Relaxed structures from a DFT study of these cases:
- Al on Si's site with added H near the interface of nitrided SiO2 on the polar faces of 4H-SiC
- Al on Si's site near the interface of nitrided SiO2 on the polar faces of 4H-SiC

They can include metastable forms and reference structures, such as a clean host or a free molecule. Learned potentials proposed many of the starting structures, and made any amorphous part.

A periodic cell (AlC83H4N13O62Si121, charge +1, net moment 1 μB), relaxed in r2SCAN:
284
Lattice="11.0972 0 0 -0.4268 11.089 0 -0.4669 -0.38 26.8402" pbc="T T T"
C 7.986 0.696 0.543
C 2.026 2.052 0.717
C 3.286 7.279 0.692
C 0.209 7.941 0.683
C 10.13 2.932 0.796
C 6.341 6.508 0.753
N 5.005 1.371 0.923
C 1.216 5.051 0.864
N 8.375 8.78 0.886
N 5.405 9.56 0.865
N 2.45 10.244 0.942
N 10.544 10.965 0.898
N 7.094 3.601 0.97
N 4.193 4.277 0.973
N 9.251 5.818 1.005
Si 7.104 10.002 1.248
Si 9.729 1.129 1.304
Si 6.681 1.896 1.346
Si 5.028 7.847 1.275
Si 1.994 8.546 1.327
Si 10.046 9.283 1.29
Si 1.576 0.318 1.358
Si 3.757 2.581 1.358
Si 0.764 3.325 1.423
Si 8.777 4.129 1.425
Si 5.842 4.77 1.431
Si 2.944 5.507 1.424
Si 8.05 7.07 1.399
Si 4.139 10.752 1.357
Si -0.158 6.243 1.462
C 9.683 1.128 3.212
C 6.71 1.851 3.241
C 4.993 7.767 3.195
C 1.992 8.491 3.227
C 10.126 9.233 3.208
C 7.129 10.023 3.183
C 4.142 10.728 3.248
C 1.578 0.372 3.25
C 3.713 2.585 3.258
C 0.745 3.328 3.292
C 8.831 4.082 3.296
C 5.855 4.822 3.3
C 2.882 5.558 3.294
C -0.12 6.282 3.316
C 7.98 7.051 3.277
Si 8.836 10.482 3.841
Si 6.275 0.135 3.873
Si 3.286 0.864 3.888
Si 0.299 1.599 3.881
Si 8.406 2.348 3.885
Si 5.426 3.084 3.894
Si 2.453 3.823 3.909
Si 10.546 4.556 3.917
Si 7.556 5.323 3.916
Si 4.583 6.058 3.9
Si 1.59 6.781 3.904
Si 9.689 7.534 3.901
Si 6.699 8.293 3.854
Si 3.709 9.002 3.859
Si 0.721 9.734 3.871
C 6.275 0.133 5.779
C 3.29 0.868 5.786
C 0.3 1.601 5.776
C 8.412 2.345 5.781
C 5.433 3.088 5.786
C 2.448 3.829 5.794
C 10.548 4.564 5.799
C 7.557 5.319 5.799
C 4.581 6.058 5.79
C 1.587 6.786 5.797
C 9.688 7.532 5.79
C 6.695 8.277 5.766
C 3.711 8.999 5.771
C 0.727 9.731 5.772
C 8.836 10.474 5.751
Si 1.582 0.365 6.396
Si 9.69 1.103 6.39
Si 6.707 1.854 6.411
Si 3.729 2.594 6.406
Si 0.737 3.33 6.402
Si 8.834 4.078 6.402
Si 5.853 4.818 6.415
Si 2.878 5.557 6.409
Si -0.127 6.298 6.407
Si 7.979 7.043 6.412
Si 4.996 7.778 6.412
Si 2.008 8.508 6.42
Si 10.118 9.252 6.409
Si 7.129 9.992 6.4
Si 4.141 10.723 6.409
C 1.582 0.363 8.281
C 9.688 1.101 8.272
C 6.704 1.86 8.304
C 3.733 2.602 8.287
C 0.734 3.337 8.285
C 8.826 4.087 8.278
C 5.848 4.82 8.307
C 2.877 5.561 8.289
C -0.136 6.309 8.287
C 7.979 7.042 8.307
C 4.992 7.776 8.307
C 2.004 8.51 8.321
C 10.117 9.258 8.305
C 7.124 9.993 8.297
C 4.136 10.725 8.31
Si -0.117 -0.109 8.94
Si 7.986 0.625 8.933
Si 4.997 1.362 8.94
Si 2.036 2.079 8.886
Si 10.093 2.834 8.865
Si 7.131 3.589 8.935
Si 4.146 4.325 8.945
Si 1.166 5.094 8.887
Si 9.267 5.802 8.933
Si 6.273 6.544 8.944
Si 8.41 8.767 8.938
Si 5.42 9.491 8.947
Si 3.291 7.275 8.956
Si 0.292 8.02 8.958
Si 2.429 10.231 8.962
C 2.044 2.077 10.744
C 10.082 2.838 10.715
C 1.163 5.116 10.748
C -0.112 -0.096 10.845
C 7.983 0.634 10.831
C 4.988 1.366 10.836
C 7.135 3.598 10.831
C 9.267 5.802 10.836
C 6.273 6.546 10.842
C 8.404 8.779 10.827
C 5.408 9.485 10.848
C 4.146 4.332 10.855
C 3.282 7.269 10.859
C 0.275 8.021 10.867
C 2.416 10.23 10.875
Si 0.725 3.344 11.15
Si 9.703 1.146 11.443
Si 6.694 1.876 11.448
Si 8.861 4.067 11.444
Si 7.985 7.053 11.447
Si 1.584 0.412 11.522
Si 3.7 2.608 11.468
Si 5.861 4.826 11.485
Si 2.841 5.545 11.497
Si -0.128 6.283 11.495
Si 4.982 7.754 11.504
Si 1.982 8.491 11.512
Si 10.101 9.284 11.495
Si 7.112 10.002 11.462
Si 4.13 10.728 11.474
C 0.73 3.358 12.873
C 9.722 1.174 13.339
C 6.682 1.885 13.316
C 7.994 7.051 13.316
C 7.093 10.015 13.348
C 3.704 2.63 13.374
C 8.899 4.049 13.362
C 5.905 4.834 13.399
C 2.827 5.497 13.439
C -0.133 6.258 13.447
C 4.979 7.721 13.43
C 2.015 8.428 13.378
C 10.039 9.296 13.375
C 4.126 10.713 13.365
C 1.608 0.509 13.468
Si 0.356 1.863 13.887
Si 8.403 2.358 13.937
Si 2.211 3.741 13.896
Si -0.379 4.396 13.908
Si 7.658 5.329 13.929
Si 3.682 8.975 13.943
Si 8.793 10.549 13.948
Si 6.244 0.163 13.955
Si 3.328 0.913 14.003
Si 5.425 3.135 13.998
Si 9.669 7.594 13.961
Si 6.702 8.267 13.984
Si 4.552 5.964 14.067
Si 1.566 6.737 14.076
Al 0.717 9.775 14.055
C 0.733 3.311 15.197
O 7.95 5.442 15.546
H 6.726 8.264 15.466
O 3.624 0.972 15.641
O 8.385 2.186 15.577
O 3.496 8.94 15.585
O 8.556 10.733 15.591
N 6.295 0.408 15.698
O 4.536 5.681 15.71
N 9.553 7.752 15.695
N 5.373 3.105 15.758
N 1.581 6.821 15.879
N 0.775 9.484 16.058
Si 7.919 0.748 16.205
Si 5.054 1.466 16.3
H 0.718 3.28 16.286
Si 8.988 6.29 16.444
Si 2.214 8.36 16.369
H 0.942 10.4 16.486
Si 5.006 4.493 16.745
O 10.353 5.409 16.724
Si 10.421 8.705 16.821
Si 0.597 6.217 17.221
O 6.119 5.173 17.719
O 7.918 0.85 17.785
O 3.909 3.921 17.838
O 8.22 6.772 17.751
O 0 7.623 17.817
O 4.919 1.513 17.917
O 2.668 8.293 17.887
O 9.695 9.646 17.9
Si 6.875 6.344 18.535
O 1.175 5.612 18.628
O 5.957 7.672 18.706
O 0.315 0.579 18.793
Si 3.997 2.578 18.759
O 2.525 1.937 18.941
Si 7.618 0.4 19.299
O 2.08 10.356 19.321
Si 9.998 10.461 19.268
Si 2.504 8.796 19.41
O 6.051 10.329 19.355
Si 1.749 0.685 19.558
O 9.02 -0.168 19.837
Si 5.562 8.825 19.777
O 7.446 5.8 19.935
O 7.379 1.754 20.14
O 10.154 6.187 20.132
Si 0.694 6.332 20.054
O 1.45 7.793 20.132
O 3.973 8.772 20.061
O 4.603 2.801 20.228
O -0.385 9.784 20.587
Si 8.806 5.512 20.769
O 8.918 3.885 20.89
O 1.448 0.815 21.152
O 6.272 8.419 21.161
Si 7.896 2.71 21.357
O 1.203 5.599 21.408
Si 5.109 2.612 21.75
Si 0.215 10.657 21.848
O 6.525 3.388 21.916
O 5.426 1.068 22.153
O 8.569 6.153 22.222
O 7.62 10.4 22.172
O 8.624 1.825 22.505
Si 6.622 9.19 22.524
O 10.537 0.075 22.772
O 3.96 3.11 22.754
O 1.259 9.883 22.813
Si 8.975 0.325 23.008
Si 1.294 5.76 23.012
O 5.312 9.801 23.238
O 2.348 6.906 23.441
Si 5.278 0.227 23.53
Si 7.727 6.601 23.506
O 7.332 8.155 23.495
O 1.82 4.36 23.593
O 6.398 5.69 23.665
O -0.103 6.123 23.728
O 3.718 0.207 23.871
Si 3.182 3.646 24.055
Si 2.038 10.339 24.17
O 8.632 0.005 24.575
O 4.59 7.301 24.695
O 6.142 0.855 24.771
O 4.206 4.66 24.789
Si 5.299 5.846 24.828
O 8.633 6.51 24.821
Si 2.993 7.506 24.788
O 2.575 9.04 24.941
O 1.505 0.113 25.134
O 2.657 2.509 25.079
Si 10.128 6.039 25.094
O -0.053 2.142 25.206
O 8.269 2.362 25.346
Si 7.602 0.859 25.508
O 9.995 4.456 25.461
Si 1.423 1.637 25.682
Si 9.737 2.9 25.816
O 2.527 6.682 26.118
O -0.284 7.137 26.116
O 6.136 5.854 26.206
H 0.795 4.675 26.614

A periodic cell (AlC83H4N13O62Si121), relaxed in r2SCAN:
284
Lattice="11.0972 0 0 -0.4268 11.089 0 -0.4669 -0.38 26.8402" pbc="T T T"
C 7.989 0.706 0.546
C 2.029 2.062 0.72
C 3.29 7.29 0.695
C 0.212 7.952 0.688
C 10.132 2.942 0.799
C 6.343 6.519 0.757
N 5.008 1.382 0.924
C 1.218 5.061 0.866
N 8.378 8.79 0.887
N 5.408 9.57 0.866
N 2.453 10.254 0.943
N 10.547 10.975 0.899
N 7.098 3.612 0.971
N 4.196 4.288 0.973
N 9.254 5.828 1.005
Si 9.732 1.139 1.312
Si 5.03 7.857 1.283
Si 1.997 8.555 1.332
Si 10.049 9.293 1.297
Si 7.106 10.011 1.256
Si 1.579 0.327 1.366
Si 6.683 1.907 1.353
Si 3.761 2.592 1.365
Si 0.766 3.336 1.429
Si 8.779 4.14 1.432
Si 5.845 4.78 1.438
Si 2.947 5.518 1.43
Si 8.052 7.08 1.404
Si 4.142 10.762 1.364
Si -0.155 6.254 1.468
C 9.687 1.138 3.215
C 6.713 1.861 3.243
C 4.996 7.778 3.199
C 1.996 8.501 3.229
C 10.129 9.243 3.21
C 7.132 10.034 3.185
C 4.145 10.738 3.25
C 1.581 0.382 3.252
C 3.716 2.596 3.26
C 0.748 3.338 3.294
C 8.834 4.093 3.299
C 5.859 4.833 3.302
C 2.885 5.568 3.296
C -0.116 6.292 3.318
C 7.983 7.061 3.278
Si 8.841 10.492 3.847
Si 6.279 0.145 3.879
Si 3.29 0.874 3.893
Si 0.303 1.609 3.888
Si 8.41 2.358 3.89
Si 5.429 3.094 3.9
Si 2.456 3.833 3.914
Si 10.55 4.566 3.924
Si 7.56 5.333 3.921
Si 4.586 6.068 3.906
Si 1.594 6.792 3.909
Si 9.693 7.543 3.906
Si 6.702 8.302 3.86
Si 3.713 9.011 3.865
Si 0.725 9.743 3.876
C 6.278 0.143 5.78
C 3.293 0.879 5.787
C 0.303 1.613 5.779
C 8.415 2.357 5.783
C 5.435 3.099 5.787
C 2.45 3.84 5.796
C 10.551 4.576 5.802
C 7.561 5.33 5.801
C 4.583 6.069 5.792
C 1.59 6.797 5.798
C 9.691 7.543 5.792
C 6.698 8.288 5.768
C 3.714 9.009 5.772
C 0.73 9.742 5.773
C 8.839 10.486 5.754
Si 1.584 0.376 6.401
Si 9.693 1.116 6.394
Si 6.709 1.865 6.415
Si 3.731 2.606 6.41
Si 0.738 3.342 6.408
Si 8.836 4.09 6.406
Si 5.855 4.83 6.419
Si 2.879 5.569 6.414
Si -0.125 6.311 6.411
Si 7.982 7.056 6.416
Si 4.998 7.79 6.415
Si 2.01 8.52 6.423
Si 10.121 9.264 6.412
Si 7.131 10.005 6.404
Si 4.143 10.735 6.412
C 1.587 0.374 8.281
C 9.693 1.112 8.273
C 6.709 1.87 8.304
C 3.737 2.611 8.287
C 0.738 3.347 8.288
C 8.831 4.097 8.28
C 5.852 4.829 8.308
C 2.881 5.57 8.291
C -0.13 6.319 8.289
C 7.985 7.052 8.309
C 4.997 7.785 8.306
C 2.009 8.519 8.321
C 10.122 9.269 8.306
C 7.129 10.003 8.297
C 4.14 10.734 8.309
Si -0.113 -0.097 8.94
Si 7.99 0.638 8.931
Si 4.999 1.373 8.939
Si 2.038 2.09 8.888
Si 10.097 2.846 8.867
Si 7.134 3.6 8.935
Si 4.148 4.335 8.945
Si 1.167 5.107 8.89
Si 9.271 5.813 8.932
Si 6.276 6.555 8.941
Si 8.414 8.78 8.936
Si 5.421 9.503 8.943
Si 3.292 7.287 8.955
Si 0.296 8.033 8.958
Si 2.43 10.243 8.962
C 2.047 2.087 10.743
C 10.09 2.847 10.718
C -0.106 -0.086 10.845
C 7.991 0.644 10.828
C 4.995 1.374 10.835
C 7.143 3.606 10.832
C 1.169 5.124 10.753
C 9.275 5.81 10.84
C 6.28 6.553 10.84
C 8.412 8.787 10.826
C 5.412 9.493 10.843
C 4.152 4.338 10.853
C 3.287 7.277 10.855
C 0.282 8.031 10.869
C 2.421 10.238 10.873
Si 0.737 3.35 11.152
Si 9.714 1.152 11.437
Si 6.702 1.88 11.442
Si 8.87 4.071 11.442
Si 7.993 7.059 11.432
Si 7.117 10.01 11.444
Si 1.595 0.417 11.523
Si 3.708 2.612 11.462
Si 5.868 4.83 11.476
Si 2.853 5.552 11.49
Si -0.116 6.294 11.489
Si 4.987 7.76 11.489
Si 1.994 8.5 11.515
Si 10.115 9.293 11.491
Si 4.135 10.733 11.467
C 0.732 3.369 12.875
C 9.73 1.183 13.338
C 6.688 1.892 13.314
C 7.999 7.058 13.315
C 7.095 10.027 13.332
C 3.71 2.634 13.37
C 8.905 4.059 13.371
C 5.911 4.84 13.395
C 2.835 5.501 13.433
C 4.982 7.727 13.421
C 2.02 8.44 13.374
C 10.048 9.307 13.379
C 4.129 10.719 13.358
C 1.612 0.515 13.46
C -0.125 6.272 13.475
Si 6.242 0.168 13.94
Si 0.377 1.864 13.883
Si 8.412 2.359 13.931
Si 2.224 3.746 13.887
Si -0.367 4.398 13.913
Si 7.658 5.329 13.921
Si 9.685 7.599 13.898
Si 6.692 8.281 13.935
Si 3.682 8.98 13.939
Si 8.8 10.56 13.922
Si 3.328 0.915 13.995
Si 5.429 3.138 13.987
Si 4.558 5.968 14.057
Si 1.595 6.749 14.079
Al 0.735 9.79 14.125
C 0.747 3.316 15.195
H 6.741 8.288 15.431
O 3.638 0.987 15.628
O 8.402 2.171 15.575
O 7.936 5.458 15.552
O 3.519 8.93 15.577
O 8.541 10.696 15.58
N 6.3 0.405 15.69
O 4.562 5.685 15.705
N 9.422 7.835 15.744
N 5.389 3.108 15.754
H 8.54 8.367 15.779
N 1.64 6.784 15.876
N 0.789 9.425 15.987
Si 7.921 0.735 16.192
Si 5.059 1.466 16.287
H 0.739 3.278 16.285
Si 2.175 8.42 16.33
Si 8.975 6.248 16.483
Si 5.003 4.489 16.733
O 10.377 5.451 16.653
Si -0.52 8.8 16.834
Si 0.652 6.22 17.186
O 6.109 5.16 17.735
O 7.93 0.828 17.775
O 3.902 3.917 17.827
O 8.212 6.743 17.78
O -0.007 7.595 17.782
O 4.924 1.514 17.909
O 2.65 8.293 17.858
O 9.731 9.64 17.916
O 1.159 5.595 18.617
Si 6.849 6.33 18.557
Si 3.989 2.57 18.743
O 5.95 7.67 18.709
O 0.26 0.631 18.86
O 2.517 1.937 18.935
Si 7.603 0.381 19.283
O 6.014 10.332 19.334
O 2.04 10.356 19.314
Si 9.987 10.466 19.285
Si 2.476 8.799 19.367
Si 1.73 0.692 19.553
O 8.979 -0.232 19.835
Si 5.53 8.831 19.767
O 7.422 5.798 19.96
Si 0.677 6.332 20.032
O 3.942 8.771 20.041
O 7.381 1.738 20.127
O 10.135 6.177 20.118
O 1.424 7.795 20.102
O 4.594 2.793 20.217
O -0.395 9.794 20.609
Si 8.797 5.501 20.77
O 8.909 3.874 20.873
O 1.472 0.816 21.163
O 6.242 8.439 21.155
Si 7.888 2.698 21.343
O 1.184 5.615 21.399
Si 5.1 2.607 21.738
O 6.518 3.381 21.896
Si 0.222 10.67 21.855
O 5.423 1.066 22.152
O 8.576 6.129 22.231
O 7.627 10.392 22.184
O 8.611 1.821 22.5
Si 6.615 9.191 22.522
O 3.957 3.111 22.746
O 10.542 0.098 22.777
O 1.254 9.888 22.828
Si 8.977 0.327 23.014
Si 1.287 5.771 23.003
O 5.316 9.807 23.251
O 2.34 6.916 23.438
Si 5.28 0.234 23.535
Si 7.728 6.59 23.508
O 7.323 8.139 23.475
O 1.821 4.369 23.574
O 6.403 5.675 23.67
O -0.106 6.129 23.73
O 3.72 0.214 23.877
Si 3.177 3.651 24.045
Si 2.04 10.346 24.178
O 8.633 0.012 24.581
O 4.59 7.3 24.669
O 6.147 0.868 24.77
O 4.203 4.661 24.78
Si 5.297 5.846 24.828
O 8.635 6.52 24.823
Si 2.995 7.51 24.785
O 2.584 9.046 24.942
O 1.508 0.12 25.142
O 2.65 2.518 25.07
Si 10.13 6.047 25.1
O -0.053 2.149 25.209
O 8.273 2.369 25.346
Si 7.604 0.867 25.516
O 9.995 4.463 25.459
Si 1.423 1.645 25.689
Si 9.738 2.908 25.823
O 2.539 6.688 26.117
O -0.282 7.146 26.116
O 6.128 5.865 26.206
H 0.798 4.686 26.616

A periodic cell (AlC83H4N13O62Si121), relaxed in r2SCAN:
284
Lattice="11.0972 0 0 -0.4268 11.089 0 -0.4669 -0.38 26.8402" pbc="T T T"
C 7.986 0.704 0.545
C 2.026 2.061 0.718
C 3.287 7.29 0.699
C 0.208 7.952 0.692
C 10.13 2.941 0.799
C 6.341 6.518 0.758
N 5.006 1.38 0.923
C 1.216 5.061 0.865
N 8.376 8.789 0.887
N 5.406 9.569 0.866
N 2.45 10.253 0.942
N 10.544 10.974 0.899
N 7.095 3.611 0.97
N 4.193 4.287 0.973
N 9.252 5.827 1.005
Si 9.73 1.137 1.312
Si 5.028 7.856 1.284
Si 1.995 8.554 1.335
Si 10.046 9.292 1.3
Si 7.104 10.01 1.256
Si 1.577 0.326 1.365
Si 6.681 1.906 1.353
Si 3.759 2.591 1.365
Si 0.764 3.335 1.428
Si 8.777 4.139 1.432
Si 5.843 4.779 1.437
Si 2.945 5.517 1.43
Si 8.05 7.079 1.405
Si 4.14 10.761 1.363
Si -0.157 6.253 1.47
C 9.684 1.137 3.214
C 6.711 1.86 3.242
C 4.995 7.776 3.199
C 1.994 8.501 3.231
C 10.127 9.243 3.211
C 7.13 10.032 3.185
C 4.143 10.737 3.249
C 1.579 0.381 3.252
C 3.714 2.594 3.259
C 0.746 3.337 3.293
C 8.832 4.091 3.298
C 5.857 4.831 3.301
C 2.883 5.567 3.295
C -0.118 6.291 3.318
C 7.982 7.06 3.278
Si 8.838 10.49 3.848
Si 6.277 0.144 3.879
Si 3.288 0.873 3.893
Si 0.301 1.608 3.887
Si 8.408 2.356 3.89
Si 5.428 3.093 3.899
Si 2.455 3.832 3.914
Si 10.548 4.565 3.924
Si 7.558 5.332 3.921
Si 4.585 6.066 3.905
Si 1.593 6.79 3.909
Si 9.691 7.542 3.907
Si 6.701 8.301 3.86
Si 3.712 9.01 3.865
Si 0.723 9.742 3.876
C 6.277 0.142 5.78
C 3.292 0.877 5.786
C 0.302 1.611 5.777
C 8.414 2.355 5.783
C 5.434 3.097 5.787
C 2.45 3.837 5.795
C 10.55 4.574 5.801
C 7.56 5.328 5.801
C 4.583 6.067 5.791
C 1.59 6.795 5.798
C 9.69 7.542 5.792
C 6.697 8.287 5.768
C 3.713 9.008 5.772
C 0.728 9.74 5.773
C 8.838 10.484 5.754
Si 1.583 0.374 6.4
Si 9.692 1.114 6.394
Si 6.709 1.864 6.415
Si 3.73 2.604 6.41
Si 0.737 3.339 6.407
Si 8.835 4.088 6.406
Si 5.855 4.828 6.419
Si 2.878 5.567 6.412
Si -0.127 6.309 6.41
Si 7.981 7.054 6.416
Si 4.998 7.789 6.414
Si 2.009 8.518 6.422
Si 10.119 9.263 6.412
Si 7.13 10.003 6.405
Si 4.142 10.733 6.412
C 1.586 0.372 8.28
C 9.692 1.11 8.273
C 6.708 1.868 8.306
C 3.737 2.608 8.287
C 0.738 3.344 8.286
C 8.83 4.095 8.279
C 5.852 4.827 8.308
C 2.881 5.567 8.289
C -0.131 6.317 8.286
C 7.984 7.05 8.308
C 4.997 7.784 8.305
C 2.008 8.518 8.319
C 10.12 9.267 8.305
C 7.128 10.001 8.298
C 4.141 10.732 8.309
Si -0.114 -0.099 8.941
Si 7.989 0.634 8.934
Si 4.999 1.371 8.939
Si 2.037 2.088 8.886
Si 10.096 2.844 8.867
Si 7.134 3.598 8.935
Si 4.148 4.332 8.942
Si 1.166 5.104 8.884
Si 9.27 5.812 8.931
Si 6.276 6.553 8.942
Si 3.293 7.286 8.95
Si 8.412 8.778 8.939
Si 5.422 9.502 8.945
Si 0.294 8.031 8.954
Si 2.43 10.243 8.959
C 2.047 2.084 10.743
C 10.089 2.844 10.716
C 1.169 5.12 10.745
C -0.106 -0.088 10.844
C 7.99 0.64 10.832
C 4.995 1.371 10.836
C 7.142 3.604 10.833
C 9.274 5.809 10.836
C 6.28 6.551 10.84
C 8.411 8.785 10.826
C 5.414 9.491 10.847
C 4.153 4.335 10.852
C 3.289 7.277 10.85
C 0.282 8.031 10.863
C 2.423 10.239 10.871
Si 0.736 3.347 11.147
Si 9.713 1.15 11.441
Si 6.703 1.877 11.444
Si 8.87 4.071 11.441
Si 7.994 7.058 11.442
Si 1.592 0.415 11.522
Si 3.708 2.608 11.46
Si 5.87 4.83 11.476
Si 2.852 5.55 11.471
Si -0.119 6.293 11.479
Si 4.991 7.758 11.492
Si 1.993 8.502 11.495
Si 10.111 9.29 11.497
Si 7.12 10.005 11.457
Si 4.137 10.73 11.47
C 0.731 3.365 12.871
C 9.728 1.182 13.34
C 6.688 1.89 13.315
C 8 7.055 13.312
C 7.097 10.021 13.345
C 3.71 2.632 13.37
C 8.905 4.059 13.365
C 5.91 4.837 13.4
C 2.834 5.501 13.425
C 4.987 7.725 13.425
C 2.023 8.447 13.36
C 10.046 9.306 13.373
C 4.129 10.715 13.365
C 1.612 0.513 13.462
C -0.129 6.273 13.453
Si 6.248 0.163 13.947
Si 0.371 1.861 13.881
Si 8.413 2.362 13.933
Si 2.221 3.737 13.879
Si -0.369 4.401 13.902
Si 7.664 5.336 13.924
Si 3.688 8.975 13.935
Si 8.802 10.552 13.941
Si 3.327 0.912 13.996
Si 5.431 3.133 13.986
Si 4.564 5.968 14.037
Si 1.58 6.759 13.974
Si 9.67 7.611 13.96
Si 6.71 8.272 13.974
Al 0.721 9.784 14.11
C 0.749 3.324 15.193
O 7.93 5.447 15.549
H 6.727 8.264 15.458
O 3.638 0.984 15.632
O 8.388 2.192 15.576
O 3.503 8.903 15.579
O 8.556 10.734 15.587
N 6.301 0.41 15.696
O 4.474 5.665 15.706
N 9.537 7.748 15.694
N 5.385 3.108 15.754
N 1.734 6.703 15.951
N 0.763 9.372 15.964
H 2.615 6.181 16.074
Si 7.927 0.749 16.196
Si 5.061 1.465 16.29
H 0.739 3.284 16.283
Si 8.964 6.312 16.436
Si 2.16 8.493 16.375
Si 5.006 4.48 16.734
O 10.325 5.403 16.739
Si -0.613 8.739 16.759
Si 0.548 6.183 17.281
O 6.1 5.187 17.71
O 7.919 0.853 17.78
O 3.898 3.924 17.829
O 8.21 6.771 17.762
O 0.02 7.618 17.782
O 4.917 1.52 17.911
O 2.664 8.321 17.881
O 9.725 9.619 17.887
Si 6.861 6.351 18.533
Si 3.985 2.574 18.748
O 1.155 5.587 18.668
O 5.938 7.673 18.709
O 0.275 0.606 18.821
O 2.51 1.947 18.939
Si 9.993 10.443 19.245
Si 7.616 0.385 19.285
O 6.023 10.337 19.344
O 2.065 10.371 19.346
Si 2.488 8.814 19.403
Si 1.722 0.698 19.55
O 8.997 -0.23 19.818
Si 5.542 8.834 19.771
O 7.425 5.802 19.938
O 7.393 1.737 20.139
O 10.137 6.201 20.139
Si 0.677 6.345 20.079
O 1.441 7.797 20.126
O 3.955 8.774 20.065
O 4.594 2.803 20.219
O -0.389 9.786 20.584
Si 8.788 5.515 20.768
O 8.909 3.889 20.88
O 1.436 0.832 21.153
O 6.26 8.434 21.155
Si 7.894 2.706 21.349
O 1.185 5.611 21.428
Si 5.102 2.617 21.741
Si 0.208 10.667 21.837
O 6.521 3.388 21.899
O 5.42 1.075 22.152
O 8.558 6.148 22.225
O 7.606 10.415 22.175
O 8.624 1.835 22.506
Si 6.612 9.201 22.519
O 3.957 3.125 22.748
O 10.53 0.075 22.77
O 1.254 9.897 22.808
Si 8.97 0.332 23.01
Si 1.284 5.77 23.032
O 5.303 9.808 23.238
O 2.339 6.917 23.449
Si 5.274 0.235 23.53
Si 7.72 6.608 23.508
O 7.327 8.161 23.483
O 1.816 4.368 23.601
O 6.391 5.696 23.666
O -0.114 6.132 23.741
O 3.714 0.22 23.869
Si 3.181 3.653 24.055
Si 2.032 10.353 24.165
O 8.629 0.011 24.577
O 4.586 7.311 24.685
O 6.143 0.862 24.768
O 4.204 4.668 24.788
Si 5.294 5.856 24.832
O 8.625 6.524 24.823
Si 2.991 7.52 24.793
O 2.574 9.055 24.934
O 1.499 0.124 25.129
O 2.658 2.513 25.076
Si 10.117 6.049 25.108
O -0.052 2.157 25.208
O 8.269 2.366 25.346
Si 7.601 0.864 25.515
O 9.982 4.464 25.461
Si 1.421 1.646 25.687
Si 9.734 2.907 25.823
O 2.529 6.697 26.121
O -0.291 7.148 26.121
O 6.13 5.868 26.207
H 0.795 4.687 26.615
